DFT results

When a (10-11)-oriented surface of Ti2TlC (P6_3/mmc, hexagonal) (Ti-terminated, with C beneath) is calculated with r2SCAN, the WF is 3.29 eV.

We ran PBE0 on Ga on Zr's site next to Nb on Zr's site in monoclinic ZrO2 (P21/c) and found that its complex binding energy for Ga(Zr)^× + Nb(Zr)^• -> (Ga(Zr)-Nb(Zr))^• (positive = bound) is 0.15 eV, its complex binding energy for Ga(Zr)′ + Nb(Zr)^• -> (Ga(Zr)-Nb(Zr))^× (positive = bound) is 0.38 eV, its complex binding energy for Ga(Zr)′ + Nb(Zr)^× -> (Ga(Zr)-Nb(Zr))′ (positive = bound) is 0.09 eV and its complex binding energy for Ga(Zr)′ + Nb(Zr)′ -> (Ga(Zr)-Nb(Zr))′′ (positive = bound) is -0.08 eV.

We ran r2SCAN with HSE06 band edges on a beryllium-on-boron substitution in K2Zr(BO3)2 (R-3m, rhombohedral) (remark: further charges may be stable) and found that its luminescence band width at 300 K for capture of an electron by the defect with charge 0 is 0.79 eV.

When a niobium-on-copper antisite in CuNbS3 (Pnma, orthorhombic) is calculated with r2SCAN with HSE06 band edges (remark: further charges may be stable), the number of singly occupied orbitals in the +3 charge state is 1, the number of singly occupied orbitals in the +1 charge state is 1 and the number of singly occupied orbitals in the 0 charge state is 0.00.

We ran DD-RSH-CAM on Nb on Hf's site in Ba3Hf2O7 (I4/mmm) and found that its (+1/0) charge transition level above the VBM is 4.33 eV, its (+1/0) charge transition level below the CBM is 2.07 eV, its (0/-1) charge transition level above the VBM is 5.23 eV, its (0/-1) charge transition level below the CBM is 1.18 eV, its (-1/-2) charge transition level above the VBM is 5.79 eV and its (-1/-2) charge transition level below the CBM is 0.62 eV.

We ran r2SCAN+U on a (001)-oriented surface of CoAl4B2O10 (P2_1/c, monoclinic) (O-terminated, with O and Al beneath) and found that its surface energy per unit area is 1.38 J m⁻².

When a (0001)-oriented surface of Ba6Pd2Ag (P-31m, trigonal) (Ag-terminated, with 3 Ba beneath and, on the other side, terminated by 3 Ba, with 2 Pd beneath) is calculated with r2SCAN, the averaged surface energy E_surf is 0.35 J m⁻² and the isotropic part of the mean tensile surface stress is 0.0 N/m.

We ran HSE06 on a (001)-oriented surface of Bi3TaO7 (C222_1, orthorhombic) (O-terminated, with O and BiTa beneath, from the bulk band edges) and found that its conduction band minimum below the vacuum level is 2.91 eV.

When a (010)-oriented surface of MgZn2Te3 (Cc, monoclinic) (MgZnTe2-terminated, with ZnTe beneath) is calculated with r2SCAN+rVV10, the perpendicular relaxation of the outermost tellurium atoms away from the slab's central plane is 0.21 Å, the perpendicular relaxation of the outermost magnesium atoms away from the slab's central plane is -0.52 Å and the perpendicular relaxation of the outermost zinc atoms away from the slab's central plane is -0.56 Å.

We ran HSE06 on a defect pair of a boron-on-silicon substitution and a missing germanium atom in zinc blende Si0.5Ge0.5 (F-43m, cubic) (ordered arrangement of the alloy atoms) (remark: B_Si–v_Ge(-2) can rearrange into a lower defect; shallow levels aren't counted) and found that its q_min (most negative stable charge) is -2 e.

When a missing oxygen atom in CaMgP2O7 (P-1, triclinic) (Wyckoff 2i, x = 0.37, y = 0.1, z = 0.66, growth conditions giving the defect its lowest formation energy) is calculated with r2SCAN with HSE06 band edges (remark: further charges may be stable), the formation energy with the Fermi level at midgap is 1.49 eV.

When GaTaO4 (Cmmm, orthorhombic) is calculated with r2SCAN, the nearest-neighbour bond length d(Ga–O) is 1.97 Å and the nearest-neighbour bond length d(Ta–O) is 1.97 Å.

When Ge on B's site in Sn5(BF4)F9 (P21/c) (in the growth that favours it most) is calculated with r2SCAN+rVV10 with HSE06 band edges, the E_f(q = +1, EF = E_VBM) is -0.63 eV, the E_f(q = 0, EF = E_VBM) is 1.19 eV and the E_f(q = -1, EF = E_VBM) is 3.12 eV.

When a defect pair of a fluorine-on-oxygen substitution and a missing oxygen atom in α-quartz GeO2 is calculated with HSE06 (remark: F_O–v_O(+3) may not be converged), the complex binding energy for F(O)^• + v(O)^•• -> (F(O)-v(O))^••• (positive = bound) is -0.45 eV.

When a (110)-oriented surface of alpha-SrSiO3 (C2/c, monoclinic) (terminated by a half-occupied layer of Sr, with O beneath) is calculated with r2SCAN, the energy of filled surface states above the top of the valence band is 0.92 eV, the energy of the lowest unoccupied surface state below the CBM is 0.67 eV and the mean in-plane tensile surface stress is -0.1 N/m.

When c-Zr3N4 (I-43d, cubic) is calculated with r2SCAN, the nearest-neighbour bond length d(Zr–N) is 2.22 Å.

When a niobium-on-tungsten substitution in Ca3WO6 (R-3, rhombohedral) (3b site (0, 0, 0.5)) is calculated with DD-RSH-CAM, the (+1/0) charge transition level above the VBM is 2.29 eV, the (+1/0) charge transition level below the CBM is 4.16 eV, the (0/-1) charge transition level above the VBM is 2.31 eV and the (0/-1) charge transition level below the CBM is 4.14 eV.

We ran r2SCAN on a pair of Hf_Zr and Zr_Hf antisite defects in ordered Hf0.5Zr0.5O2 (P-1, triclinic) (charge: 0) and found that its close anti-site pair energy is 0.00 eV.

When interstitial Ag in AgAlO2 (P63/mmc) (in equilibrium with the phases into which the crystal would decompose) is calculated with r2SCAN with HSE06 band edges, the formation energy with the Fermi level at midgap is 5.07 eV.

We ran r2SCAN+rVV10 with HSE06 band edges on interstitial H in Mg2Cd3TeS4 (I-4m2) (in the growth that favours it most) and found that its E_f(q = +1, EF = E_VBM) is 0.81 eV and its E_f(q = -1, EF = E_VBM) is 2.97 eV.

When a missing germanium atom in stannite-type Cu2CdGeTe4 is calculated with r2SCAN+rVV10 with HSE06 band edges (remark: further charges may be stable), the (+2/-2) charge transition level above the VBM is 0.26 eV, the (+2/-2) charge transition level below the CBM is 0.43 eV, the (-2/-3) charge transition level above the VBM is 0.64 eV and the (-2/-3) charge transition level below the CBM is 0.05 eV.

We ran r2SCAN+rVV10 with HSE06 band edges on O vacancy in SI2O6 (C2/c) (site 8f at 0.22 0.49 0.14, in equilibrium with the phases into which the crystal would decompose) and found that its E_f(q = 0, EF = E_VBM) is 0.66 eV, its E_f(q = -1, EF = E_VBM) is 2.75 eV and its E_f(q = -2, EF = E_VBM) is 5.32 eV.

We ran r2SCAN on a (110)-oriented surface of Na14LiBa14N6 (Fm-3m, cubic) (terminated by a half-occupied layer of Na, with 2 Ba, a half-occupied layer of Na, 2 Ba, a half-occupied layer of Na and 2 N beneath) and found that its perpendicular relaxation of the outermost sodium atoms away from the slab's central plane is -0.44 Å.

When CrSnO4 (P2_1/c, monoclinic) is calculated with r2SCAN, the calculated minimum direct energy gap is 0.21 eV and the calculated energy gap including spin-orbit interaction is 0.12 eV.